indium gallium oxide (amorphous, 1 In per 5 Ga), Ga atom (bonded to 3 O and 1 H; to 4 O without the defect; 1.52 Å from the defect) at an O vacancy holding one H (charge +1; as H on metal; the missing O was bonded to 3 Ga; nearest metals Ga at 1.5 Å, Ga at 1.9 Å, Ga at 3.4 Å, Ga at 3.6 Å and Ga at 3.6 Å) by DFT-r2SCAN (remark: such values missed their lab check; a learned potential made the glass; includes a lasting rearrangement of the glass) => quadrupole coupling C_Q of ⁷¹Ga -32.6 MHz, field-gradient asymmetry η 0.89
gallium zinc oxide (amorphous, 5 Ga per 1 Zn), Ga atom (bonded to 4 O; 2.45 Å from the defect) at interstitial H (charge -1; as H on metal; nearest metals Ga at 1.5 Å, Ga at 2.5 Å, Ga at 2.8 Å, Ga at 2.9 Å and Ga at 2.9 Å) by LAK on r2SCAN geometries (remark: such values missed their lab check; a learned potential made the glass; usually not the lowest form at this charge; includes a lasting rearrangement of the glass) => quadrupole coupling C_Q of ⁷¹Ga -20.7 MHz
am-Ga2O3, Ga atom (bonded to 5 O; 3.67 Å from the defect) at an O vacancy holding two H (charge +2; as one H on metal and a hydroxyl; the missing O was bonded to 3 Ga; nearest metals Ga at 1.9 Å, Ga at 2.3 Å, Ga at 2.5 Å, Ga at 2.7 Å and Ga at 2.9 Å) by HSE06 on r2SCAN geometries (remark: such values missed their lab check; a learned potential made the glass) => quadrupole coupling C_Q of ⁷¹Ga 25.8 MHz